Computed values

In experiments on Cu2SrO2 (I41/amd), the optical gap is 3.3 eV (tetragonal, direct, approximate). At the hybrid DFT (HSE06) level, tetragonal Cu$_2$SrO$_2$ (I4$_1$/amd, No. 141) shows a calculated band gap of 3.23 eV.
According to r²SCAN+rVV10, tetragonal CdRuY$_2$ (P4/mmm, No. 123) has a formation energy of -0.40 eV per atom.
According to hybrid DFT (HSE06), tetragonal GaBe$_2$CuSe$_4$ (I$\bar{4}$, No. 82) has a calculated least direct gap of 2.49 eV.
At the BSE on r²SCAN level, orthorhombic ordered Ga$_{0.5}$Al$_{0.5}$N (Pna2$_1$, No. 33) shows a linear dichroism of the N K edge of 2.17 Mb and a depth of the N K edge's first peak under the conduction band by the Bethe-Salpeter equation of -1.1 eV.